Simulation summary

Calculations on the (110) face of tetragonal ScV4Ru5 (space group P4/mmm) (thickness t = 6.4 Å) with hybrid DFT (HSE06) (remark: doubtful: it includes the strain energy of another functional's geometry) yield a surface energy per unit area of 2.4 J/m^2.